Within vdW-DF2, the (110) face of intermetallic CrMnAl2 (space group P4mm, no. 99) (4.1 Å thick) is found to have a net magnetic moment μ of 0.18 Bohr magnetons per atom.
A sheet of TeAsI (space group P21/m) (2 layers) was studied in HSE06+D3, where its calculated VBM–CBM gap equals 1.49 eV.
ordered Sc0.25Ga0.5Al0.25N (space group Pm, no. 6) was studied in r2SCANh, where its calculated VBM–CBM gap equals 3.98 eV.
Within PET-OMat-S (machine-learned potential), ordered Cd0.75Zn0.25Te0.5Se0.5 (space group C2, no. 5) is found to have a formation energy per atom of -0.54 eV atom⁻¹.
Within GGA-PBEsol, a substitutional zinc impurity at the silver site (Zn(Ag)) in intermetallic CaYAgCu (space group F-43m, no. 216) (site fraction 1/8) is found to have a N(E) within ~0.4 eV of E_F of 0.691 states/eV per atom.
ordered IrSbSe0.75S0.25 (space group R3, no. 146) was studied in r²SCAN, where its volume per atom equals 19.8 Å^3/atom.
La3LuO4Bi4S8 (space group I4mm, no. 107) was studied in r2SCAN+D3(BJ), where its volume per atom equals 22.2 Å^3/atom.
A neutral O interstitial in Sc6InN7 (space group R-3) (28-atom cell, from the pure elements) was studied in SevenNet-l3i5 (machine-learned potential), where its defect formation enthalpy ΔH_f equals 1.33 eV.
Au substituting for Co in ScCoAl5 (space group P4/mmm) (1 in 4) was studied in r²SCAN, where its N(E) within ~0.4 eV of E_F equals 0.296 states/eV per atom.
A neutral O vacancy (3-fold site) in BaMnS2O8 (space group P321) (36-atom cell) was studied in r²SCAN, where its cell spin magnetic moment equals 15 Bohr magnetons and its maximum local spin moment equals 4.394 Bohr magnetons.
The (11-20) surface of V2CGe (space group R3m) (5.9 Å film) was studied in HSE (remark: doubtful: it includes the strain energy of another functional's geometry), where its specific surface energy equals 2.59 J m-2.
A neutral Sn vacancy in URhSn (space group P-62m) (27-atom cell, from the pure elements) was studied in r²SCAN (remark: doubtful: it includes the strain energy of another functional's geometry), where its defect formation enthalpy ΔH_f equals 2.63 eV.
Within DFT-LDA, the (001) surface of TiSiO4 (space group P-421m) (5.7 Å film) is found to have an electron affinity (EA) of 5.23 eV.
A substitutional rhenium impurity at the zirconium site (Re(Zr)) in B1 ZrN (site fraction 1/16) was studied in DFT-LDA, where its N(E) within ~0.4 eV of E_F equals 0.352 states/eV per atom.
Within SCAN, a substitutional bismuth impurity at the vanadium site (Bi(V)) in lutetium vanadium oxide (LuVO4) (space group C2/c, no. 15) (site fraction 1/4) (remark: doubtful: it includes the strain energy of another functional's geometry) is found to have a ΔE_sub of 7.25 eV.
Within HSE, a substitutional arsenic impurity at the selenium site (As(Se)) in manganese iron selenide (MnFe3Se4) (space group P-42m, no. 111) (site fraction 1/16) is found to have a N(E) within ~0.4 eV of E_F of 0.005 states/eV per atom, a cell spin magnetic moment of 3 Bohr magnetons and a maximum local spin moment of 3.794 Bohr magnetons.
A neutral vacancy on the gallium sublattice (V(Ga)) in intermetallic Ca2LaCu4Ga2 (space group C2/m, no. 12) (vs. pure elements, 27 atoms/cell) was studied in r2SCAN+rVV10, where its defect formation enthalpy ΔH_f equals 2.35 eV.
MnCl4 (space group C2/c) was studied in PBEsol+DMFT, where its max. long-lived d moment (PM state) equals 3.143 Bohr magnetons and its largest unscreened (instantaneous) d-shell local moment equals 3.360 Bohr magnetons.
The (110) face of potassium silver telluride (KAg3Te2) (space group C2/m, no. 12) (8.6 Å thick) was studied in PBEsol+D3, where its electron affinity (EA) equals 2.98 eV.
Within r²SCAN, Bi substituting for Sn in SrMg6Sn2 (space group P4/mmm) (1 in 8) is found to have a ΔE_sub of -0.07 eV.
Within PBEsol+DMFT, the (100) face of zirconium niobium antimonide (ZrNbSb) (space group Pnma, no. 62) (7.3 Å thick) is found to have a max. long-lived d moment (PM state) of 0.461 Bohr magnetons, a largest unscreened (instantaneous) d-shell local moment of 1.901 Bohr magnetons and a quasiparticle mass enhancement factor m*/m_b of 1.188.
A substitutional ruthenium impurity at the niobium site (Ru(Nb)) in fergusonite LaNbO4 (site fraction 1/4) was studied in SevenNet-l3i5 (machine-learned potential) (remark: doubtful), where its ΔE_sub equals 7.14 eV.
The (10-10) face of nickel silicide (Ni2Si) (space group P-62m, no. 189) (22.1 Å thick) was studied in r2SCAN+rVV10 (remark: doubtful: it includes the strain energy of another functional's geometry), where its specific surface energy equals 2.59 J m-2.
Within PET-MAD-S 1.6 (machine-learned potential), a neutral Cu-on-In antisite (14-fold site) in TiCu5In2 (space group P4/mmm) (32-atom cell, from the pure elements) is found to have a defect formation enthalpy ΔH_f of 0.45 eV.
Within GGA-PBEsol, a neutral vacancy on the carbon sublattice (V(C)) (3-fold site) in K3CuC4N4 (space group R3c, no. 161) (vs. pure elements, 48 atoms/cell) is found to have a defect formation enthalpy ΔH_f of 3.41 eV.
Within r²SCAN, a substitutional bismuth impurity at the selenium site (Bi(Se)) in BaAg2SiSe2Te2 (space group C2, no. 5) (site fraction 1/8) is found to have a lattice constant a of 10.31 angstrom, a lattice parameter b of 8.572 angstrom, a length of lattice vector c of 7.298 angstrom, a mean distance between the dopant and the closest atom of 2.624 angstrom and a ΔV_atom/V_atom of 1.596 %.
Within GGA-PBEsol, a slab cut parallel to the (001) plane of intermetallic CoNi2 (~12 Å thick ({111} of the parent cubic lattice), outermost Ni replaced by Fe) is found to have a net magnetic moment μ of 1.42 Bohr magnetons per atom.
Within r²SCAN, a substitutional mercury impurity at the aluminum site (Hg(Al)) (site 1 of 3) in intermetallic WAl5 (space group P6322, no. 182) (site fraction 1/30) is found to have a N(E) within ~0.4 eV of E_F of 0.198 states/eV per atom.
Within GGA-PBEsol, a neutral Al vacancy in Ta4Mn5Al (space group P4/mmm) (40-atom cell) is found to have a N(E) within ~0.4 eV of E_F of 0.666 states/eV per atom, a spin polarisation near the Fermi level of -37.61 % and a maximum local spin moment of 1.304 Bohr magnetons.
Within PET-OMat-S (machine-learned potential), a substitutional tin impurity at the selenium site (Sn(Se)) in 1T-VSe2 (site fraction 1/18) (remark: doubtful: it includes the strain energy of another functional's geometry) is found to have a ΔE_sub of 1.25 eV.
The (11-20) face of In3AlN3P (space group P3m1, no. 156) (7.1 Å thick) was studied in HSE12, where its calculated VBM–CBM gap equals 1.51 eV.
Within EAM (force field), Ni4PdAg3 (space group Fmmm) is found to have a Hill shear modulus of 37.00 GPa, a Young's modulus E in the Hill approximation of 101.6 GPa, a frequency of the highest optical mode at Γ in the computed cell of 232.5 cm^-1, a Pd5Ag3–Ni5Ag3 mixing energy (Fmmm endmembers as reference) of 3.672 meV/atom, a VRH Poisson's ratio of 0.373 and a polycrystalline longitudinal sound velocity of 4.331 km/s.